Computed values

According to DFT-PBEsol, V₃Mn₂Fe(101) [P4/mmm] (10.8 Å thick film) has an electronic DOS in a window of about ±0.2 eV centered on the Fermi energy of 0.734 states/eV per atom and a maximum site-projected spin moment of 0.000 μB.

At the DFT (r2SCAN) level, V₅Ga₃ [Fmmm] shows an electronic DOS in a window of about ±0.4 eV centered on the Fermi energy of 0.609 states/eV per atom.

According to optB88-vdW, BaMg₂Ag₂Ga₂(101̄1) [R3̄m] (7.8 Å thick film) (remark: doubtful: it includes the strain energy of another functional's geometry) has a surface energy of 0.87 J/m^2.

At the DFT-PBEsol level, VP₄(001) [C2/m] (4.9 Å thick film) shows a work function of 5.26 eV.

At the DFT (r2SCAN) level, Ga_Ge (5-fold site) in BaPtGe₃ [I4mm] (1 of 15 replaced) shows a lattice parameter a of 4.588 Å, a unit-cell edge length c of 10.30 Å, an average bond length at the dopant site (5 nearest neighbors) of 2.714 Å and a volume change per atom of 0.035 %.

According to DFT-PBEsol, V_H⁰ (1-fold site) in BaMg₂FeH₈ [P3̄m1] (periodic cell with 36 atoms) has a calculated largest energy gap near the Fermi level of 0.663 eV and a calculated E_LUMO − E_HOMO of 0.663 eV.

According to DFT-PBEsol, Ti₂Pd₃In [P3̄m1] has an electronic DOS in a window of about ±0.4 eV centered on the Fermi energy of 0.955 states/eV per atom.

At the hybrid DFT (HSE06) level, Bi substituting for Pb in PbClBr [Pnma] (1 in 8) shows a lattice parameter a of 8.028 Å, a b of 4.534 Å, a unit-cell edge length c of 10.14 Å, an average bond length at the dopant site (9 nearest neighbors) of 3.348 Å and a volume change per atom of 6.396 %.

At the SevenNet-0 (machine-learned potential) level, La₂Pd₆B [R3̄m] (remark: doubtful: it relaxed to a cell whose proportions differ from the given one's by over 8%) shows a mean atomic volume of 17.6 A^3/atom.

At the rMS-RPBEl level, a (110) film of Zr₂NbAg (around 7 Å in thickness) shows an electronic DOS in a window of about ±0.2 eV centered on the Fermi energy of 1.361 states/eV per atom.

According to WC, CuAuB₂S₄ [P1] (remark: doubtful: it includes the strain energy of another functional's geometry) has an enthalpy of mixing ΔH_mix from the P21 end members CuBS₂ and AuBS₂ of 10.37 meV/atom.

According to hybrid DFT (HSE06), a neutral Kr interstitial in Sc6In2N [Fm-3m] (36-atom cell) has an electronic DOS in a window of about ±0.4 eV centered on the Fermi energy of 0.628 states/eV per atom.

According to DFT (r2SCAN), Zr_Hf in HfNb₄C₃ [P6₃/mmc] (Zr doping level: 25%) has a lattice parameter a of 3.152 Å, a unit-cell edge length c of 25.59 Å, an average bond length at the dopant site (12 nearest neighbors) of 3.169 Å and a volume change per atom of 0.192 %.

At the hybrid DFT (HSE06) level, V_Sc⁰ (7-fold site) in Sc₄IrNi₂ [R3̄m] (periodic cell with 28 atoms) shows an electronic DOS in a window of about ±0.4 eV centered on the Fermi energy of 0.492 states/eV per atom.

At the SOGGA level, YScCu [I4mm] shows an electronic DOS in a window of about ±0.2 eV centered on the Fermi energy of 1.332 states/eV per atom and an average Fermi velocity of 1.828 10⁵ m/s.

According to DFT-PBEsol, Lu_Pb⁰ in LuPb₂SbO₆ [C2/m] (periodic cell with 30 atoms) has a calculated largest energy gap near the Fermi level of 1.996 eV and a calculated E_LUMO − E_HOMO of 0.000 eV.